{"compound": "ordered Si0.5Ge0.25Sn0.25", "space_group": "Cm, monoclinic", "system": "-1.5% uniaxial strain along [010]", "method": "r²SCAN", "lowest zone-centre optic mode frequency (negative when imaginary) [cm^-1]": 27.58}
{"compound": "ordered Al1.5Ga0.5S2Se", "space_group": "Cm, monoclinic", "system": "on the lattice of Al3InS4Se2", "method": "RS-DDH", "theoretical direct gap Eg,dir [eV]": 3.776}
{"compound": "ordered Ga0.5Al0.5P0.75Sb0.25", "space_group": "R3m, rhombohedral", "method": "MACE-MPA-0 (machine-learned potential)", "elastic stiffness c44 [GPa]": 32.35, "Poisson's ratio (Hill)": 0.297, "empirically predicted hardness HV [GPa]": 5.256, "aggregate compressional wave velocity VP [km s⁻¹]": 5.694, "transverse sound velocity vt of the polycrystalline aggregate [km s⁻¹]": 3.060, "Debye temperature derived from elastic moduli [K]": 358.8}
{"compound": "CrZnAl2", "space_group": "I-4m2, tetragonal", "method": "HSE", "remark": "doubtful: a missing or small moment may come from starting with too little spin, or none", "bulk modulus B [GPa]": 137}
{"compound": "Rb2AcYTeS3", "space_group": "Pm, monoclinic", "method": "GGA-PBEsol", "directional harmonic mean hole mass ⟨1/mh*⟩⁻¹ [m0]": 0.500, "VRH shear modulus G [GPa]": 20.82, "isotropic Young's modulus in the Voigt–Reuss–Hill (VRH) scheme [GPa]": 52.11, "frequency of the highest optical mode at Γ in the computed cell [cm^-1]": 239.7, "E_mix (ref. Rb2AcYTe4 and Rb2AcYS4, both P2/m) [meV atom⁻¹]": 14.97, "Poisson's ratio (Hill)": 0.252}
{"compound": "NbMo", "space_group": "Cmmm", "method": "r²SCAN", "N(E) within ~0.2 eV of EF [states/eV per atom]": 0.620, "average vF [10⁵ m/s]": 7.674, "VRH shear modulus G [GPa]": 72.10, "isotropic Young's modulus in the Voigt–Reuss–Hill (VRH) scheme [GPa]": 195.4, "E − E(CsCl-type) [meV atom⁻¹]": 48.98, "Poisson's ratio (Hill)": 0.355}
{"compound": "LaAgTe2", "space_group": "P-421m, tetragonal", "system": "on the lattice of TbAgTe2", "method": "HSE", "theoretical band gap [eV]": 1.39}
{"compound": "Y2RuCo3", "space_group": "R-3m", "system": "on the lattice of Sc2RuCo3", "method": "vdW-DF", "N(E) within ~0.2 eV of EF [states/eV per atom]": 1.110, "near-EF spin polarization [%]": -24.90, "largest single-site spin moment (m_max) [μB]": 0.491}
{"compound": "Ge3C", "space_group": "P-4m2, tetragonal", "method": "LAK", "N(E) within ~0.4 eV of EF [states/eV per atom]": 0.051}
{"compound": "Cs2SrHgCl6", "space_group": "Fm-3m, cubic", "method": "r²SCAN", "ΔEf [eV/atom]": -1.99}
{"compound": "InAs (indium arsenide)", "space_group": "I4/m, tetragonal", "method": "MACE-MPA-0 (machine-learned potential)", "ΔEf [eV/atom]": 0.09, "expt.": "InAs (ZnS type, F-43m): formation enthalpy = -57.7 kJ/mol (298 K)"}
{"compound": "Ti6SnTe2", "space_group": "P-62m, hexagonal", "method": "r²SCAN", "net magnetization [μB per atom]": 0.19}